Relaxed structures from a DFT study of C on O's site next to N on O's site in Al2O3 (R-3c)

They can include metastable forms, forms that only their symmetry keeps from distorting, and reference structures, such as a clean host or a free molecule. Many lattices were held, and may come from another functional. Learned potentials proposed many of the starting structures, and made any amorphous part.

A supercell with the defect (32 Al, 1 C, 1 N and 46 O atoms, charge +2, net moment 1 μB), relaxed in r2SCAN:
80
Lattice="4.7596 8.2438 0 9.5191 0 0 4.7596 -2.7479 -8.6642" pbc="T T T"
Al 9.533 0.007 -8.432
Al 14.177 0.101 -8.423
Al 11.881 4.112 -8.43
Al 16.653 4.12 -8.446
O 12.504 -0.053 -7.656
O 10.414 -1.387 -7.599
O 7.807 -0.179 -7.605
O 10.211 1.484 -7.568
O 14.992 1.545 -7.606
O 8.053 2.744 -7.584
O 12.805 2.767 -7.575
O 10.238 3.992 -7.592
O 15.007 4.019 -7.589
O 12.574 5.622 -7.594
O 17.388 5.597 -7.612
Al 7.119 1.37 -6.806
Al 11.873 1.402 -6.734
Al 9.423 5.294 -6.686
Al 14.32 5.47 -6.737
C 5.138 -0.876 -6.577
Al 11.865 -1.339 -6.318
Al 14.27 2.748 -6.255
Al 7.26 -1.533 -6.225
Al 9.489 2.667 -6.247
N 4.178 -1.344 -5.653
O 6.159 -0.113 -5.731
O 8.825 -1.505 -5.397
O 11.152 0.113 -5.409
O 8.506 1.293 -5.42
O 13.338 1.398 -5.404
O 6.413 2.57 -5.4
O 11.136 2.616 -5.401
O 8.784 4.18 -5.392
O 13.569 4.237 -5.416
O 11.008 5.411 -5.4
O 15.764 5.507 -5.433
Al 7.13 4.143 -4.576
Al 9.519 -0.014 -4.55
Al 4.688 0.067 -4.46
Al 11.93 4.074 -4.55
Al 11.862 1.377 -4.094
Al 9.586 5.481 -4.054
Al 14.289 5.497 -4.075
Al 7.203 1.482 -4.001
O 8.028 0.008 -3.28
O 5.525 1.257 -3.286
O 5.704 4.13 -3.262
O 7.895 5.43 -3.298
O 10.255 6.998 -3.254
O 3.288 0.02 -3.229
O 10.222 1.267 -3.234
O 12.627 2.846 -3.234
O 7.901 2.913 -3.22
O 10.465 4.108 -3.214
O 12.64 5.377 -3.244
O 15.003 6.997 -3.233
Al 4.776 2.759 -2.423
Al 9.539 2.758 -2.375
Al 7.14 6.87 -2.416
Al 11.914 6.864 -2.41
Al 4.789 -0.025 -1.902
Al 9.519 0.01 -1.903
Al 7.144 4.144 -1.92
Al 11.901 4.131 -1.908
O 6.423 -0.111 -1.096
O 4.092 1.483 -1.122
O 6.214 2.756 -1.116
O 4.027 3.996 -1.075
O 8.793 4.046 -1.09
O 6.408 5.624 -1.094
O 11.168 5.62 -1.089
O 8.582 6.891 -1.081
O 13.357 6.872 -1.093
O 1.63 -0.068 -1.029
O 8.805 1.5 -1.039
O 10.964 2.729 -1.015
Al 2.498 1.388 -0.356
Al 7.123 1.379 -0.267
Al 4.749 5.494 -0.255
Al 9.516 5.535 -0.242

A supercell with the defect (32 Al, 1 C, 1 N and 46 O atoms, charge +2, net moment 1 μB), relaxed in HSE06:
80
Lattice="4.7596 8.2438 0 9.5191 0 0 4.7596 -2.7479 -8.6642" pbc="T T T"
Al 9.533 0.006 -8.43
Al 14.176 0.098 -8.416
Al 11.882 4.111 -8.428
Al 16.653 4.121 -8.446
O 12.501 -0.052 -7.656
O 10.414 -1.387 -7.599
O 7.808 -0.18 -7.605
O 10.209 1.485 -7.568
O 14.993 1.546 -7.606
O 8.054 2.745 -7.584
O 12.805 2.767 -7.574
O 10.237 3.993 -7.592
O 15.008 4.018 -7.589
O 12.576 5.621 -7.595
O 17.387 5.598 -7.613
Al 7.12 1.371 -6.812
Al 11.873 1.402 -6.734
Al 9.421 5.295 -6.687
Al 14.325 5.469 -6.738
C 5.145 -0.869 -6.572
Al 11.868 -1.337 -6.317
Al 14.27 2.747 -6.254
Al 7.265 -1.542 -6.225
Al 9.489 2.667 -6.246
O 6.14 -0.131 -5.751
N 4.179 -1.339 -5.658
O 8.826 -1.506 -5.396
O 11.151 0.114 -5.408
O 8.501 1.291 -5.421
O 13.336 1.398 -5.403
O 6.413 2.566 -5.4
O 11.135 2.615 -5.4
O 8.783 4.181 -5.393
O 13.569 4.237 -5.416
O 11.007 5.411 -5.399
O 15.765 5.507 -5.433
Al 9.519 -0.015 -4.55
Al 7.131 4.144 -4.577
Al 11.93 4.074 -4.55
Al 4.68 0.065 -4.456
Al 11.859 1.378 -4.092
Al 9.587 5.481 -4.052
Al 14.289 5.496 -4.073
Al 7.204 1.484 -3.996
O 8.026 0.008 -3.281
O 5.525 1.256 -3.287
O 5.705 4.129 -3.262
O 7.896 5.431 -3.298
O 10.254 6.999 -3.253
O 3.285 0.021 -3.226
O 10.22 1.267 -3.234
O 12.626 2.846 -3.235
O 7.902 2.915 -3.218
O 10.465 4.108 -3.213
O 12.64 5.377 -3.243
O 15.003 6.997 -3.232
Al 4.775 2.759 -2.423
Al 9.54 2.758 -2.372
Al 7.139 6.869 -2.416
Al 11.914 6.865 -2.411
Al 4.79 -0.026 -1.897
Al 9.52 0.01 -1.901
Al 7.144 4.143 -1.917
Al 11.901 4.132 -1.907
O 6.423 -0.11 -1.095
O 4.092 1.483 -1.121
O 6.212 2.756 -1.117
O 4.026 3.996 -1.075
O 8.794 4.044 -1.088
O 6.408 5.624 -1.094
O 11.169 5.621 -1.089
O 8.582 6.89 -1.08
O 13.358 6.872 -1.094
O 1.63 -0.068 -1.028
O 8.805 1.5 -1.038
O 10.964 2.729 -1.015
Al 2.497 1.389 -0.358
Al 7.123 1.38 -0.268
Al 4.748 5.495 -0.256
Al 9.516 5.533 -0.242

A supercell with the defect (32 Al, 1 C, 1 N and 46 O atoms, charge +2, net moment 1 μB), relaxed in PBEsol:
80
Lattice="4.7596 8.2438 0 9.5191 0 0 4.7596 -2.7479 -8.6642" pbc="T T T"
Al 9.531 0.004 -8.428
Al 14.183 0.092 -8.414
Al 11.885 4.106 -8.429
Al 16.655 4.122 -8.443
O 12.501 -0.055 -7.658
O 10.416 -1.389 -7.601
O 7.805 -0.182 -7.601
O 10.209 1.483 -7.567
O 14.995 1.547 -7.607
O 8.056 2.747 -7.583
O 12.809 2.764 -7.574
O 10.242 3.985 -7.592
O 15.008 4.016 -7.589
O 12.578 5.618 -7.598
O 17.393 5.603 -7.612
Al 7.121 1.371 -6.808
Al 11.874 1.4 -6.734
Al 9.44 5.305 -6.697
Al 14.318 5.47 -6.741
C 5.144 -0.863 -6.572
Al 11.869 -1.342 -6.317
Al 14.271 2.748 -6.254
Al 7.257 -1.533 -6.229
Al 9.489 2.672 -6.244
N 4.183 -1.333 -5.656
O 6.151 -0.104 -5.737
O 8.826 -1.505 -5.4
O 11.156 0.113 -5.409
O 8.504 1.292 -5.422
O 13.337 1.399 -5.401
O 6.413 2.568 -5.4
O 11.136 2.616 -5.4
O 8.787 4.189 -5.392
O 13.568 4.239 -5.417
O 11.004 5.413 -5.403
O 15.763 5.507 -5.433
Al 9.521 -0.014 -4.554
Al 7.13 4.142 -4.579
Al 11.929 4.075 -4.55
Al 4.686 0.07 -4.453
Al 11.861 1.378 -4.09
Al 9.582 5.481 -4.056
Al 14.289 5.496 -4.074
Al 7.202 1.478 -4
O 8.027 0.004 -3.282
O 5.525 1.257 -3.279
O 5.705 4.129 -3.262
O 7.892 5.431 -3.299
O 10.252 7.001 -3.255
O 3.286 0.023 -3.222
O 10.218 1.265 -3.235
O 12.625 2.846 -3.231
O 7.902 2.917 -3.223
O 10.466 4.108 -3.216
O 12.638 5.375 -3.245
O 15.001 6.998 -3.234
Al 4.775 2.76 -2.423
Al 9.538 2.758 -2.375
Al 7.137 6.871 -2.416
Al 11.912 6.861 -2.412
Al 4.788 -0.025 -1.894
Al 9.516 0.008 -1.904
Al 7.145 4.143 -1.919
Al 11.9 4.129 -1.905
O 6.425 -0.113 -1.095
O 4.092 1.485 -1.117
O 6.212 2.757 -1.117
O 4.026 3.994 -1.073
O 8.796 4.042 -1.091
O 6.408 5.623 -1.095
O 11.169 5.62 -1.09
O 8.58 6.888 -1.081
O 13.357 6.87 -1.093
O 1.628 -0.074 -1.028
O 8.807 1.498 -1.04
O 10.962 2.729 -1.014
Al 2.491 1.384 -0.354
Al 7.123 1.381 -0.271
Al 4.749 5.492 -0.256
Al 9.517 5.531 -0.246

A supercell with the defect (32 Al, 1 C, 1 N and 46 O atoms, charge +2, net moment 1 μB), relaxed in RPBE:
80
Lattice="4.7596 8.2438 0 9.5191 0 0 4.7596 -2.7479 -8.6642" pbc="T T T"
Al 9.53 0.005 -8.428
Al 14.186 0.09 -8.414
Al 11.884 4.108 -8.429
Al 16.655 4.122 -8.443
O 12.505 -0.05 -7.658
O 10.411 -1.389 -7.601
O 7.806 -0.178 -7.601
O 10.211 1.48 -7.568
O 14.997 1.544 -7.607
O 8.052 2.748 -7.583
O 12.805 2.766 -7.574
O 10.244 3.991 -7.594
O 15.01 4.021 -7.589
O 12.577 5.617 -7.596
O 17.397 5.601 -7.613
Al 7.122 1.372 -6.808
Al 11.874 1.402 -6.734
Al 9.442 5.304 -6.696
Al 14.317 5.471 -6.74
C 5.144 -0.87 -6.578
Al 11.87 -1.342 -6.317
Al 14.272 2.749 -6.254
Al 7.255 -1.531 -6.228
Al 9.489 2.672 -6.245
N 4.18 -1.335 -5.654
O 6.163 -0.101 -5.724
O 8.824 -1.501 -5.4
O 11.155 0.109 -5.409
O 8.509 1.293 -5.423
O 13.341 1.4 -5.402
O 6.412 2.574 -5.4
O 11.134 2.619 -5.4
O 8.785 4.186 -5.393
O 13.567 4.236 -5.417
O 11.008 5.412 -5.404
O 15.768 5.508 -5.433
Al 9.521 -0.013 -4.554
Al 7.13 4.142 -4.58
Al 4.687 0.069 -4.456
Al 11.93 4.075 -4.55
Al 11.861 1.377 -4.09
Al 9.581 5.481 -4.057
Al 14.289 5.497 -4.074
Al 7.201 1.477 -4.003
O 8.022 0.004 -3.284
O 5.526 1.26 -3.282
O 5.7 4.129 -3.263
O 7.894 5.435 -3.301
O 10.255 6.997 -3.257
O 3.282 0.021 -3.225
O 10.221 1.268 -3.235
O 12.626 2.842 -3.231
O 7.904 2.911 -3.223
O 10.461 4.108 -3.216
O 12.641 5.378 -3.246
O 15.003 6.994 -3.233
Al 4.775 2.76 -2.423
Al 9.538 2.757 -2.374
Al 7.137 6.87 -2.417
Al 11.912 6.861 -2.413
Al 4.789 -0.025 -1.896
Al 9.516 0.008 -1.903
Al 7.145 4.143 -1.92
Al 11.899 4.128 -1.905
O 6.424 -0.109 -1.096
O 4.089 1.481 -1.117
O 6.216 2.756 -1.117
O 4.023 3.997 -1.073
O 8.793 4.045 -1.091
O 6.406 5.62 -1.095
O 11.167 5.617 -1.09
O 8.583 6.889 -1.081
O 13.36 6.869 -1.094
O 1.623 -0.069 -1.024
O 8.807 1.494 -1.036
O 10.965 2.728 -1.011
Al 2.49 1.384 -0.351
Al 7.123 1.381 -0.271
Al 4.749 5.492 -0.257
Al 9.516 5.531 -0.246
